Q: What does LAK ΔSCF on r²SCAN geometries give for a Zn atom (with a share of the trapped electrons; neighbours O at 1.96, 2.02 and 2.05 Å; nearest metal Ga at 2.34 Å; 2.4 Å from the defect) at interstitial H (charge -1; as a hydroxyl; nearest metals Zn at 2.4 Å, Zn at 2.5 Å, Zn at 2.6 Å, In at 2.6 Å and Ga at 2.8 Å) in amorphous InGaZnO4 (remark: not checked against measurements; a learned potential made the glass; it may ionize in a larger cell; metals trap two of the electrons, and in HSE06 such forms are almost never as stable as charge +1; without the cell's charged background, about 0.2 eV higher per unit of positive charge)?
A: The Zn 2p XPS binding energy shift vs. the mean over Zn atoms in the defect-free film is -0.43 eV.